Calculated properties

formula  symmetry  method  remark  net spin moment [Bohr magnetons per atom]
hexagonal NbSi₂N₄  P6₃/mmc  r²SCAN  -  0.0
Sn4As2Se  R3m  r2SCAN+rVV10  -  0.0
triclinic ZrSe₄  P1̄  r2SCAN+rVV10  -  0.0
Mg3CrRu2  I-4m2  r²SCAN  -  0.0
tetragonal Mo₃PN₄  P4̄2c  r2SCAN+rVV10  -  0.0
orthorhombic Ni₂NbSi  Pnma  r²SCAN  -  0.0
orthorhombic SrTaCu₂As₃  Pnma  r2SCAN+rVV10  -  0.0
monoclinic La₃LuO₆  C2/m  r²SCAN  -  0.0
orthorhombic Sc₃B  Pnma  r²SCAN  -  0.5
ThTe2  Immm  r2SCAN+rVV10  -  0.0
monoclinic LaCoHf₂N₄  P2/c  r²SCAN  -  0.0
Cu2C  P-3m1  r²SCAN  the magnetic order is undecided  0.0